First-principles data

1. YPd₃N₂I₂ (Cc), Te substitutional on I (TeI) (3-fold site), 1-in-8 replacement: DFT-PBE cell parameter a 10.96 Å, b lattice parameter 11.60 Å, cell parameter along the c axis 5.957 Å, mean distance between the dopant and its 2 nearest neighbours 2.652 Å, volume change per atom -0.341 %
2. La6In8GaGe (I4/m): optB88-vdW ΔHf -0.59 eV atom⁻¹
3. Fe3Co (Immm), (010) surface, 4.0 Å film: EAM (force field) surface energy σ 1.61 J m-2
4. ZrSnSe₂S₂ (P2/m): PBE+D3(BJ) cell volume per atom 24.0 A^3/atom
5. RbMo3Te3 (P63/m), (0001) surface, 11.4 Å film: DFT-PBEsol average nearest-neighbour interatomic distance 2.812 Å, film thickness (nucleus to nucleus) 9.345 Å, shortest interatomic contact 2.455 Å
6. SrI2 (Pnma), Te substituting for I (3-fold site), 1 in 16: PBE+D3(BJ) cell spin magnetic moment 1.002 μ_B, highest spin moment of any atom 0.408 μ_B
7. SrGa₂ (strontium digallide) (P6/mmm), Ta substitutional on Sr (TaSr), 1-in-8 replacement: DFT-PBEsol (remark: doubtful) ΔE_sub 3.36 eV
8. TaNbWP₃ (P3m1), neutral antisite P on the W sublattice (PW), 24-atom cell, μi = μi(pure element): LAK (remark: doubtful: it includes the strain energy of another functional's geometry) ΔEf 3.60 eV
9. Nb₂CAs MAX phase (P6₃/mmc), neutral vacant C site (VC), calculated in a cell of 32 atoms: vdW-DF-cx electronic density of states near the Fermi level (within about 0.4 eV) 0.362 states/eV per atom
10. Al3GaTe4 (I422): PET-OMat-S (machine-learned potential) highest phonon frequency at q = 0 for the cell used in the calculation 326.6 cm⁻¹
11. K₂MnF₄ (dipotassium manganese tetrafluoride) (I4/mmm), (001) face, film thickness 6.6 Å: DFT-PBEsol electron affinity χ 1.14 eV
12. NaSnN (P6₃mc): PBE+D3 calculated widest band gap in the vicinity of the Fermi level 1.047 eV, calculated HOMO-LUMO gap 1.047 eV